Calculated properties

Q: What does HSE03 give for a free-standing 2D crystal of AsBiSe2Te (isotropic in-plane strain of -1%) (remark: doubtful)?
A: The electron affinity is 4.74 eV.

Q: What does PBE0@PBE give for a free-standing 2D crystal of GeS4Sb2 (remark: doubtful)?
A: The electron affinity is 5.53 eV.

Task: estimate the r2SCAN meta-GGA result for a free-standing 2D crystal of lead selenide.
Answer: electron affinity 2.97 eV

Task: estimate the HSEsol result for a free-standing 2D crystal of GePb3SSe2Te (+1.5% uniaxial strain along the shortest lattice vector, other dimensions fixed) (remark: doubtful).
Answer: electron affinity 3.58 eV

Task: estimate the DFT-LDA result for a free-standing 2D crystal of BiSbTe3.
Answer: electron affinity 4.55 eV

Task: estimate the SCAN result for a sheet of TlI.
Answer: electron affinity 2.46 eV

Q: What does DFT (PBE) give for a free-standing 2D crystal of ordered Zr0.5Ti0.5SnS4 (isotropic in-plane strain of +3%)?
A: The electron affinity is 6.33 eV.

Task: estimate the r2SCAN meta-GGA result for a free-standing 2D crystal of gold(I) bromide.
Answer: electron affinity 3.29 eV

Q: What does DFT (PBE) give for a free-standing 2D crystal of Bi2Se2Te?
A: The electron affinity is 4.88 eV.

Task: estimate the DFT (PBE) result for a free-standing 2D crystal of ordered Sn0.5Ge0.5Sb2Te4 (remark: doubtful).
Answer: electron affinity 4.89 eV

Q: What does PBE+D3 give for a free-standing 2D crystal of bismuth tellurochloride (uniaxial strain of -0.8% parallel to the shortest primitive vector) (remark: doubtful)?
A: The electron affinity is 4.10 eV.

Q: What does HSE06@PBE give for a sheet of Mg2GeBr6 (on the lattice of Mg2SnBr6)?
A: The electron affinity is 3.13 eV.

Q: What does r2SCAN meta-GGA give for a sheet of SnS (on the lattice of PbS)?
A: The electron affinity is 3.16 eV.

Q: What does HSE06@PBE give for a free-standing 2D crystal of Hf3S4Se2 (isotropic in-plane strain of -0.75%)?
A: The electron affinity is 4.66 eV.

Q: What does r2SCAN meta-GGA give for a free-standing 2D crystal of SbScSeTe2 (remark: doubtful)?
A: The electron affinity is 3.25 eV.

Q: What does r2SCAN meta-GGA give for a free-standing 2D crystal of S4SnZr?
A: The electron affinity is 6.32 eV.

Task: estimate the DFT (PBE) result for a sheet of PtZrTiS6.
Answer: electron affinity 5.23 eV

Q: What does HSEsol give for a sheet of SnS2 (+4% biaxial strain in its plane)?
A: The electron affinity is 5.21 eV.

Task: estimate the DFT (PBE) result for a sheet of SnZnSSe (remark: doubtful: it relaxed to a cell whose proportions differ from the given one's by over 8%).
Answer: electron affinity 4.56 eV

Task: estimate the DFT (PBE) result for a free-standing 2D crystal of ordered In0.5Ga0.5Te.
Answer: electron affinity 3.98 eV

Q: What does DFT (PBEsol) give for a sheet of MnBiSbTe4?
A: The electron affinity is 4.16 eV.

Q: What does r2SCAN+D4 give for a free-standing 2D crystal of Bi5SbTe9?
A: The electron affinity is 4.41 eV.

Task: estimate the WC result for a free-standing 2D crystal of HfSe6TiZr.
Answer: electron affinity 5.30 eV

Q: What does rSCAN give for a free-standing 2D crystal of Bi3SbSe6 (remark: doubtful)?
A: The electron affinity is 5.01 eV.

Task: estimate the optB86b-vdW result for a free-standing 2D crystal of S8SnZr3.
Answer: electron affinity 6.58 eV

Q: What does MS2 give for a sheet of SnO?
A: The electron affinity is 2.59 eV.

Task: estimate the DFT-LDA result for a sheet of ZrSe2.
Answer: electron affinity 5.37 eV

Task: estimate the DFT (PBE) result for a free-standing 2D crystal of ordered Ge0.5Sn0.5S2.
Answer: electron affinity 5.57 eV

Task: estimate the DFT (PBEsol) result for a free-standing 2D crystal of AsGaP2 (+1.5% uniaxial strain along the shortest lattice vector, other dimensions fixed) (remark: doubtful).
Answer: electron affinity 5.24 eV

Q: What does HSEsol give for a sheet of SnPtTe4?
A: The electron affinity is 4.96 eV.

Task: estimate the SCAN result for a free-standing 2D crystal of CdCl6Sn.
Answer: electron affinity 4.97 eV

Q: What does SCAN give for a free-standing 2D crystal of tin diselenide?
A: The electron affinity is 5.26 eV.